Computed values

Q: What does HSE03 give for orthorhombic silver metasilicate (Ag₂SiO₃) [Cmcm, No. 63]?
A: The computed smallest direct gap is 2.139 eV.

Q: What does PBE0@PBE give for monoclinic HfGeSiN₄ [Cm, No. 8]?
A: The computed smallest direct gap is 2.283 eV.

When LiNbO3 (R3c) is measured, the smallest direct gap is 4.3 eV (single crystal, 298 K, direct transition).
Q: What does GW (G0W0 from PBE) give for ferroelectric LiNbO3 [R3c]?
A: The computed smallest direct gap is 5.037 eV.

Q: What does mBJ give for tetragonal SrPbSn₂O₆ [P4/mmm, No. 123]?
A: The computed smallest direct gap is 4.041 eV.